Computed values

* clean (0001) facet of Ru, reaction [C4H7O]* + Ru(dmbd)(CO)3 → [C4H7O]Ru(dmbd)(CO)2* + CO (Ru(dmbd)(CO)3 = tricarbonyl(2,3-dimethylbutadiene)ruthenium) at a full inhibitor layer of butanal (bound by butanal → C4H7O* + ½ H2; 3.8 per nm²), 1.57 nm² supercell, gas pressure 10 Pa: transition-state theory on r2SCAN+rVV10 (remark: not checked against measurements; from a constrained structure, not a true saddle; the constraint may raise the top; the products lie above the transition state; with estimated vibrations) log10 of the prefactor of the reaction from the adsorbed state in s⁻¹ (250 °C) 11.7, log10 of the rate constant of the reaction from the adsorbed state in s⁻¹ (250 °C) -10.7
* methylated amorphous SiO2 with 2.8 Si-CH3/nm² and 1.4 OH/nm² (model of SiOCH), reaction [C2H3O2]* + CoCp2 → C5H5* + [C2H3O2]Co(C5H5) (CoCp2 = bis(cyclopentadienyl)cobalt) at a full inhibitor layer of acetic acid (bound by AcOH + OH* → C2H3O2* + H2O; 0.7 per nm²), 1.45 nm² supercell, gas pressure 10 Pa: transition-state theory on r2SCAN+rVV10 (remark: not checked against measurements; a higher saddle may lie on the way; from a constrained structure, not a true saddle; its electronic state is in doubt; one patch of a glass that a learned potential made; the slab may have a lower form; with estimated vibrations) log10 of the prefactor of the reaction from the adsorbed state in s⁻¹ (250 °C) 12.4, log10 of the rate constant of the reaction from the adsorbed state in s⁻¹ (250 °C) -11.7
* clean (110) facet of W, reaction [C5H7O2]* + Mo(PhEt)2 → [C5H7O2]Mo(PhEt)* + PhEt (Mo(PhEt)2 = bis(ethylbenzene)molybdenum) at a full inhibitor layer of acetylacetone (enol) (bound by Hacac → C5H7O2* + ½ H2; 2.7 per nm²), 1.48 nm² supercell, gas pressure 10 Pa: transition-state theory on r2SCAN+rVV10 (remark: not checked against measurements; from a constrained structure, not a true saddle; the constraint may raise the top; with estimated vibrations) log10 of the prefactor of the reaction from the adsorbed state in s⁻¹ (250 °C) 11.6, log10 of the rate constant of the reaction from the adsorbed state in s⁻¹ (250 °C) -20.9